First-principles data

1. W2MoSiC4 (space group P3m1), P3m1 order with 10% unlike pairs: PBEsol formation energy from the elements 0.35 eV/atom
2. rhombohedral SnPb$_4$Se$_5$ (space group R$\bar{3}$m): MACE-MPA-0 (machine-learned potential) formation energy from the elements -0.55 eV/atom
3. Au5AsS4 (space group P-1): PBEsol formation energy from the elements 0.05 eV/atom
4. rhombohedral Ge$_3$Bi$_2$Se$_3$Te$_3$ (space group R3m): SCAN+rVV10 (remark: doubtful: it includes the strain energy of another functional's geometry) formation energy from the elements -0.11 eV/atom
5. rhombohedral Sc$_6$MoO$_{12}$ (space group R$\bar{3}$): PBEsol formation energy from the elements -3.33 eV/atom
6. monoclinic LiMnI$_4$ (space group P2/m): LDA (remark: doubtful: it includes the strain energy of another functional's geometry) formation energy from the elements -0.87 eV/atom
7. tetragonal NbCu$_2$Al (space group P4/mmm): HSE06 formation energy from the elements -0.12 eV/atom
8. tetragonal HfAuGeSi (space group P4/nmm): r²SCAN+rVV10 (remark: doubtful: it includes the strain energy of another functional's geometry) formation energy from the elements -0.33 eV/atom
9. rhombohedral Ga$_4$Al$_3$PAs$_6$ (space group R3m): r2SCAN formation energy from the elements -0.54 eV/atom
10. CuAlO2 (space group C2): MACE-MPA-0 (machine-learned potential) (remark: doubtful) formation energy from the elements -2.02 eV/atom
11. Ca2MgSe3 (space group Immm): LAK (remark: doubtful: it includes the strain energy of another functional's geometry) formation energy from the elements -1.88 eV/atom
12. rhombohedral MnPt$_3$O$_8$ (space group R$\bar{3}$m): BEEF-vdW formation energy from the elements -0.74 eV/atom
13. orthorhombic Mg$_6$Zn$_4$CdSi (space group Cmmm): r2SCAN formation energy from the elements -0.02 eV/atom
14. trigonal Sn$_3$Pt$_2$S$_{10}$ (space group P$\bar{3}$m1): BEEF-vdW (remark: doubtful: it includes the strain energy of another functional's geometry) formation energy from the elements -0.39 eV/atom
15. orthorhombic MnFe$_5$Pt$_6$ (space group Cmmm): SevenNet-0 (machine-learned potential) (remark: not the ground state) formation energy from the elements -0.16 eV/atom
16. tetragonal ZrIr$_2$SiGe (space group I4mm): LDA (remark: doubtful: it includes the strain energy of another functional's geometry) formation energy from the elements -0.75 eV/atom
17. orthorhombic Mo$_3$Al$_3$Co$_2$ (space group Pmm2): MACE-MPA-0 (machine-learned potential) formation energy from the elements -0.08 eV/atom
18. orthorhombic Mn$_3$Fe$_2$Co$_2$ (space group Fmmm): r2SCAN formation energy from the elements 0.07 eV/atom
19. pyrochlore Pb$_2$Ta$_2$O$_7$: HSE06 formation energy from the elements -2.32 eV/atom
20. schneiderhöhnite (Fe$_4$As$_5$O$_{13}$): r2SCAN (remark: not the ground state) formation energy from the elements -1.42 eV/atom
21. tetragonal La$_2$SnN$_2$Se$_2$ (space group I4/mmm): r2SCAN formation energy from the elements -1.43 eV/atom
22. orthorhombic MoCoSi (space group Pnma): HSE06 formation energy from the elements -0.29 eV/atom
23. triclinic C$_{18}$H$_{15}$IF$_3$NO (space group P1): SevenNet-l3i5+D3(BJ) (machine-learned potential) formation energy from the elements -0.28 eV/atom
24. tetragonal SrMg$_2$SnGe (space group I4mm): optB88-vdW (remark: doubtful: it includes the strain energy of another functional's geometry) formation energy from the elements -0.52 eV/atom
25. orthorhombic Sr$_2$Si$_3$ (space group Cmcm): r²SCAN-L (remark: doubtful: it includes the strain energy of another functional's geometry) formation energy from the elements -0.41 eV/atom
26. trigonal CoNiRu (space group P3m1): RPA@PBEsol (remark: doubtful: it includes the strain energy of another functional's geometry) formation energy from the elements 0.14 eV/atom
27. hexagonal CdTe (space group P6$_4$22): PBEsol formation energy from the elements -0.30 eV/atom [observed: CdTe (F-43m): formation enthalpy -0.479 eV/atom (single crystal, 298 K)]
28. trigonal MgCd$_4$Zn$_3$Te$_8$ (space group P3m1): SCAN (remark: doubtful: it includes the strain energy of another functional's geometry) formation energy from the elements -0.52 eV/atom
29. cubic CaSnF$_6$ (space group Fm$\bar{3}$m): LAK (remark: doubtful: it includes the strain energy of another functional's geometry) formation energy from the elements -3.41 eV/atom
30. rhombohedral LaPt$_4$AuGa$_2$ (space group R$\bar{3}$m): PET-OMat-S (machine-learned potential) formation energy from the elements -0.63 eV/atom
31. monoclinic Au$_7$Ni$_3$ (space group C2/m): r2SCAN formation energy from the elements 0.11 eV/atom
32. tetragonal Ti$_{12}$Cu$_3$Ni (space group I4/mmm): PBEsol formation energy from the elements -0.10 eV/atom